First-principles data

formula	space group	system	functional	remark	result
chalcopyrite-type ZnSnSb2(110) surface	-	6.7 Å film	optB88-vdW	doubtful: it includes the strain energy of another functional's geometry	γ_surf 0.60 J/m²
In2GaN3	P3m1	neutral Ga interstitial, 36-atom cell	PBE	-	largest displacement of a host atom 1.323 Å